First-principles data

Calculations on the initial uptake of WF6 with no inhibitor on bare TiN(100) versus amorphous SiO2 with 4.1 OH per nm² (precursor at 10 Pa) with transition-state theory on r²SCAN+rVV10 (no better than guessing on published processes) (remark: this method missed its lab check on sticking probabilities; first steps on ideal surfaces, not a film's selectivity; one patch of a glass that a learned potential made; the slab has a lower form; this approach missed its lab check on selectivity; uptake on TiN(100) may be too high) yield a decimal log of the ratio of uptake rates on TiN(100) and on SiO2 at 250 °C of 4.8, a decimal log of the ratio of uptake rates on TiN(100) and on SiO2 at 400 °C of 4.9 and a decimal log of the ratio of uptake rates on TiN(100) and on SiO2 at 550 °C of 4.8.